When In3AlN3As [Cm] is calculated with MACE-MPA-0 (machine-learned potential) (remark: without LO-TO splitting), the highest phonon wavenumber at q = 0 (without LO–TO splitting) is 591 cm-1.
We ran rVV10 on Mg2Al2Te4Se [P-3m1] and found that its lowest zone-centre optic mode frequency (negative when imaginary) is 27.60 cm-1.
When Ti3MoWAl [I4/mmm] is calculated with r²SCAN+rVV10, the volume per atom is 15.9 Å³ per atom.
When YMn2Ga2C [P4/mmm] is calculated with HISS, the lowest zone-centre optic mode frequency (negative when imaginary) is 130.3 cm-1.
When Hg2Be3S2Te3 [Imm2] is calculated with BEEF-vdW, the N(E) within ~0.2 eV of EF is 0.058 states/eV per atom.
When Ga2SiSe [I-42d] is calculated with GAM (remark: doubtful), the average ε∞ is 11.42 and the long-wavelength index of refraction (isotropic average) is 3.380.
We ran PBEsol on KRb2Nb3O9 [P3m1] and found that its arithmetic mean of the Voigt and Reuss shear moduli is 38.81 GPa, its modulus of elasticity (Hill average) is 104.6 GPa, its highest phonon frequency at q = 0 for the cell used in the calculation is 849.2 cm-1, its mixing energy relative to KNbO3 and RbNbO3 in the R3m structure is 1.676 meV/atom, its Poisson's ratio νH in the Hill approximation is 0.348 and its polycrystalline longitudinal sound velocity is 5.596 km s⁻¹.
When Si2CSn [Fmm2] (-1.5% (010) biaxial strain) is calculated with BEEF-vdW (remark: without LO-TO splitting), the highest phonon wavenumber at q = 0 (without LO–TO splitting) is 675 cm-1.
We ran LDA on CrPb2 [P6_222] (remark: not the ground state; doubtful: it includes the strain energy of another functional's geometry) and found that its formation energy from the elements is 0.71 eV/atom.
We ran HSE06 on OsTlOCl4 [C2/m] (remark: doubtful: it includes the strain energy of another functional's geometry) and found that its formation energy from the elements is -0.72 eV/atom.
When AgCu2SbSe4 [I-42m] is calculated with WC, the N(E) within ~0.2 eV of EF is 0.168 states/eV per atom.
When In2AlP2As [P3m1] is calculated with r2SCAN, the conduction-band effective mass is 0.10 m₀.
When InAl2PAs2 [I-4m2] is calculated with LDA (remark: doubtful), the conduction-band effective mass is 0.12 m₀.
When CsAgHfF6 [P312] is calculated with r2SCAN, the volume per atom is 22.0 Å³ per atom.
We ran LDA on Ga3Al3TeSe2S3 [P31m] and found that its volume per atom is 23.3 Å³ per atom.
We ran PBEsol on Cu4Zn2Si2Se5S3 [P1] (+6.75% shear strain between [001] and [100]) (remark: doubtful) and found that its average ε∞ is 8.866 and its long-wavelength index of refraction (isotropic average) is 2.978.
When ScInAl2N4 [R-3m] is calculated with PET-OMat-S+D3(BJ) (machine-learned potential), the elastic stiffness coefficient c44 is 131.8 GPa, the Poisson's ratio νH in the Hill approximation is 0.219, the polycrystalline longitudinal sound velocity is 8.539 km s⁻¹, the polycrystalline transverse sound velocity is 5.121 km s⁻¹ and the θD from elastic constants is 781.0 K.
When Cu2SiS2Te [Imm2] (at 8 GPa) is calculated with HSEsol, the computed direct gap Eg,dir is 1.926 eV.
We ran PBEsol on HfTaNbAu [I4/mmm] and found that its computed band gap is 0.00 eV.
We ran HSE06 on Cs3RbAu2P2 [Pm] (-3% (001) biaxial strain) and found that its computed direct gap Eg,dir is 1.342 eV.
When SrLaAgSn [F-43m] is calculated with r²SCAN-L, the N(E) within ~0.2 eV of EF is 0.473 states/eV per atom and the average band velocity magnitude at EF is 3.258 10⁵ m/s.
We ran PBEsol on Sr2RuGa [R3m] (at 1.5 GPa) and found that its N(E) within ~0.2 eV of EF is 0.845 states/eV per atom and its average band velocity magnitude at EF is 3.317 10⁵ m/s.
When LuScO2S [P4mm] is calculated with WC, the formation energy from the elements is -3.10 eV/atom.
We ran SevenNet-0 (machine-learned potential) on CsTaOCl4 [C2] and found that its arithmetic mean of the Voigt and Reuss shear moduli is 5.94 GPa, its modulus of elasticity (Hill average) is 15.10 GPa, its Poisson's ratio νH in the Hill approximation is 0.272, its polycrystalline longitudinal sound velocity is 2.224 km s⁻¹, its polycrystalline transverse sound velocity is 1.246 km s⁻¹ and its θD from elastic constants is 134.0 K.
When In3Ga3SSe5 [Cm] is calculated with rVV10, the volume per atom is 27.7 Å³ per atom.
We ran HISS on BaCdIn3 [I-4m2] (+1% uniaxial deformation along [100]) and found that its computed band gap is 0.00 eV.
We ran GW (G0W0 from PBE) on half-Heusler LiMgBi [F-43m] and found that its computed direct gap Eg,dir is 1.187 eV. Experimentally, it has a band gap of 0.4 eV (antifluorite type).
We ran MACE-MPA-0 (machine-learned potential) on La3Y3Zn3Mg2Al [Imm2] and found that its volume per atom is 26.4 Å³ per atom.
We ran LDA on ordered NbSe1.5Te0.5 [P-6m2] (remark: doubtful: it includes the strain energy of another functional's geometry) and found that its formation energy from the elements is -0.72 eV/atom.
When Ruddlesden–Popper Sr4Ti3O10 (+1.6% (110) biaxial strain, out-of-plane dimension fixed) is calculated with PBEsol, the strain energy per atom is 7.270 meV/atom and the mean biaxial stress (tension positive) is 5.605 GPa.
We ran LAK on TaNbWAg3 [Pm] and found that its computed band gap is 0.00 eV.
When Mg2Rh4ZnSi [P4/mmm] is calculated with PBEsol, the N(E) within ~0.2 eV of EF is 0.303 states/eV per atom, the arithmetic mean of the Voigt and Reuss shear moduli is 89.97 GPa, the modulus of elasticity (Hill average) is 231.2 GPa, the elastic stiffness coefficient c11 is 309.0 GPa, the elastic stiffness coefficient c12 is 110.6 GPa and the elastic stiffness coefficient c13 is 125.0 GPa.